- adsorbate-free wurtzite-structure ZnO(10-10), ordered monolayer of the phosphonic acid C11H26NO3P (R-PO(OH)2 → RPO3H* + H*, R = 11-aminoundecyl, H* on a surface anion): BEEF-vdW on rev-vdW-DF2 geometries (remark: not checked against measurements; a small difference, which magnifies errors; at one density or more, protons moved, so the layer isn't quite the equation's product) differential reaction energy per molecule from 2.39 to 2.98 molecules/nm² (negative = favorable) -3.6 eV
- bare Cu(110) substrate, ordered monolayer of the thiol C6H6S (R-SH → RS* + ½ H2, R = phenyl): r2SCAN+rVV10 on rev-vdW-DF2 geometries (remark: not checked against measurements; without the metal adatoms that real thiolates bind; a thicker slab binds a little more weakly; a small difference, which magnifies errors; at one density or more, a ring has leant over, and binds through its carbons) differential reaction energy per molecule from 3.19 to 3.72 molecules/nm² (negative = favorable) -1.3 eV
- bare Ir(111) substrate, ordered monolayer of the amine C8H19N (R-NH2 → RNH2*, R = octyl): r2SCAN+rVV10 on rev-vdW-DF2 geometries (remark: not checked against measurements; a thicker slab probably binds a little more strongly; a small difference, which magnifies errors) differential reaction energy per molecule from 3.93 to 4.49 molecules/nm² (negative = favorable) -0.4 eV, differential reaction energy per molecule from 4.49 to 5.24 molecules/nm² (negative = favorable) -1.2 eV
- bare Ta(110), ordered monolayer of the amine C10H6F17N (R-NH2 → RNH2*, R = 1H,1H,2H,2H-perfluorodecyl): rev-vdW-DF2 (remark: not checked against measurements; a small difference, which magnifies errors) differential reaction energy per molecule from 2.61 to 3.26 molecules/nm² (negative = favorable) -1.3 eV, differential reaction energy per molecule from 3.26 to 3.72 molecules/nm² (negative = favorable) -1.8 eV
- bare Rh(111) substrate, ordered monolayer of the phosphonic acid C11H25O4P (R-PO(OH)2 → RPO3H* + ½ H2, R = 11-hydroxyundecyl): BEEF-vdW on rev-vdW-DF2 geometries (remark: not checked against measurements; a small difference, which magnifies errors) differential reaction energy per molecule from 3.22 to 4.02 molecules/nm² (negative = favorable) -1.2 eV, differential reaction energy per molecule from 4.02 to 4.60 molecules/nm² (negative = favorable) -2.0 eV
- bare Pt(111) substrate, ordered monolayer of the alcohol C4H10O (R-OH → RO* + ½ H2, R = butyl): optB88-vdW on rev-vdW-DF2 geometries (remark: not checked against measurements; a small difference, which magnifies errors) differential reaction energy per molecule from 3.75 to 4.28 molecules/nm² (negative = favorable) 0.3 eV, differential reaction energy per molecule from 4.28 to 5.00 molecules/nm² (negative = favorable) -0.1 eV
- bare Co(0001), ordered monolayer of the alkyne C8H6 (R-C≡CH → RCC* + ½ H2, R = phenyl): optB88-vdW on rev-vdW-DF2 geometries (remark: not checked against measurements; a small difference, which magnifies errors) differential reaction energy per molecule from 3.17 to 3.81 molecules/nm² (negative = favorable) -2.3 eV, differential reaction energy per molecule from 3.81 to 4.76 molecules/nm² (negative = favorable) -2.3 eV
- clean TiN(100) surface, ordered monolayer of the phosphonic acid C18H39O3P (R-PO(OH)2 → RPO3H* + ½ H2, R = octadecyl): r2SCAN+rVV10 on rev-vdW-DF2 geometries (remark: not checked against measurements; a small difference, which magnifies errors) differential reaction energy per molecule from 3.20 to 3.74 molecules/nm² (negative = favorable) -4.9 eV, differential reaction energy per molecule from 3.74 to 4.48 molecules/nm² (negative = favorable) -5.5 eV